Computed values

Q: What does r²SCAN give for Bi$_{2}$Se$_{2}$S (P$\bar{3}$m1)?
A: The net magnetic moment μ is 0.00 Bohr magnetons per atom.